DFT results

Sr3Al2As4 in C2/c, C on As's site / derived from HSE06, and from the study of a defect (r2SCAN+rVV10, against HSE06's band edges, with one trapped carrier's self-interaction removed) / formation energy of ionized C at the VBM 2.70 eV
Ba3AlAs3 in Cmce, C on As's site / derived from HSE06, and from the study of a defect (r2SCAN+rVV10, against HSE06's band edges) / formation energy of ionized C at the VBM 2.68 eV
NdAsO4 in I41/amd, #141, carbon at the arsenic position / derived from HSE06, and from the study of a defect (r2SCAN+rVV10, against HSE06's band edges, with one trapped carrier's self-interaction removed) / formation energy of ionized C at the VBM 5.46 eV